First-principles data

formula, system, theory, remark, result
zircon-type HfSiO₄, "phosphorus–silicon complex (P_Si–Si_Hf), lowest-energy structure taken separately for each charge", r2SCAN, not checked against measurements, "lowest principal value of the elastic dipole (positive if it expands the crystal) (charge +1, Fermi level at the valence band top) -24.3 eV; middle principal value of the elastic dipole (positive if it expands the crystal) (charge +1, Fermi level at the valence band top) -20.2 eV; highest principal value of the elastic dipole (positive if it expands the crystal) (charge +1, Fermi level at the valence band top) -5.0 eV"
"freestanding Hf₀.₅Zr₀.₅O₂ membrane with (001) faces and 6 cation layers, derived from the polar oIII polymorph (Pca2_1)", "polar axis c, Hf and Zr in alternate planes, 1×2 cell, with 2 × (OH⁻ added on the positive face and H⁺ added on the negative face), doped with 1 La for Hf and 1 F for O per 53 Å² cell, dopants in the outermost cation layer at the polarization's positive face", one-shot HSE06 on r2SCAN+rVV10 orbitals and geometries, not checked against measurements, solution energy (taking up hexagonal La2O3 and HF and giving off monoclinic HfO2 and H2O) -2.228 eV per La
amorphous In-Zn mixed oxide with a molar In-to-Zn ratio of 5:1, "Zn atom (with a share of the trapped electrons; neighbours O at 1.94, 1.97 and 2.01 Å; nearest metal In at 2.88 Å; 4.53 Å from the defect) at interstitial H (charge -1; as a hydroxyl; nearest metals Zn at 2.5 Å, In at 2.7 Å, In at 2.9 Å, In at 2.9 Å and In at 3.1 Å)", r2SCAN ΔSCF, "not checked against measurements; a learned potential made the glass; it may ionize in a larger cell; metals trap two of the electrons, and in HSE06 such forms are almost never as stable as charge +1; includes a lasting rearrangement of the glass; without the cell's charged background, about 0.2 eV higher per unit of positive charge", core-level Zn 2p binding-energy shift (relative to its element's mean in the defect-free film) -0.17 eV
α-cristobalite SiO₂(101) slab bearing 4.9 single silanols (≡Si-OH) per square nanometer of surface, "band of the O-H stretch of OH bonded to Hf and Zn (one mode per cell) at the reacting site after the step Hf-O-H* + ZnEt2 → Hf-O-ZnEt* + C2H6 (earlier: HfCl4 binds at O-H and loses Cl as HCl, then H2O replaces the grafted group's Cl with OH, releasing HCl (three times)), cell area 1.6 nm²", PBEsol, such values missed their lab check in r2SCAN+rVV10; another conformer than in r2SCAN+rVV10; the product may have lower forms, harmonic wavenumber 3764 cm-1